Calculated properties

YbIn2 (21-30) surface [P63/mmc, hexagonal]; r²SCAN+rVV10 (remark: perhaps lowered by a distortion); surface energy: 1.13 J/m²
SrSmAl3O7 (331) surface [Cmm2, orthorhombic]; DFT-r2SCAN; surface energy: 1.54 J/m²
NaAlTe2 (100) surface [I4/mcm, tetragonal]; DFT-r2SCAN; surface energy: 0.15 J/m²
Pb7CdZr4Ti4O24 (110) surface [Fmm2, orthorhombic]; DFT-r2SCAN; surface energy: 0.87 J/m²